{"compound": "intermetallic RuCo5", "space_group": "Cmmm, No. 65", "method": "MACE-MPA-0 (machine-learned potential)", "G_VRH [GPa]": 109.1, "polycrystalline Young's modulus (Hill) [GPa]": 277.1, "Voigt-Reuss-Hill Poisson ratio ν_VRH": 0.270, "longitudinal sound velocity vl (polycrystalline) [km s⁻¹]": 6.027, "S-wave velocity of the polycrystalline material [km s⁻¹]": 3.383, "elastic-constant Debye temperature TD [K]": 496.7}
{"compound": "Mn2Co2Al7", "space_group": "C2/m", "method": "MACE-MPA-0 (machine-learned potential)", "G_VRH [GPa]": 62.64, "polycrystalline Young's modulus (Hill) [GPa]": 159.4, "Voigt-Reuss-Hill Poisson ratio ν_VRH": 0.273, "longitudinal sound velocity vl (polycrystalline) [km s⁻¹]": 6.537, "S-wave velocity of the polycrystalline material [km s⁻¹]": 3.654, "elastic-constant Debye temperature TD [K]": 509.8}
{"compound": "AcOH", "space_group": "R-3m", "method": "GAM", "G_VRH [GPa]": 38.11, "polycrystalline Young's modulus (Hill) [GPa]": 96.77, "elastic tensor component C11 [GPa]": 135.7, "elastic tensor component C12 [GPa]": 52.81, "elastic tensor component C13 [GPa]": 37.80}
{"compound": "cadmium zinc sulfide (Cd2ZnS3)", "space_group": "Cc, No. 9", "method": "PET-OMat-S (machine-learned potential)", "G_VRH [GPa]": 22.09, "polycrystalline Young's modulus (Hill) [GPa]": 58.75, "Voigt-Reuss-Hill Poisson ratio ν_VRH": 0.330, "longitudinal sound velocity vl (polycrystalline) [km s⁻¹]": 4.417, "S-wave velocity of the polycrystalline material [km s⁻¹]": 2.226, "elastic-constant Debye temperature TD [K]": 257.7}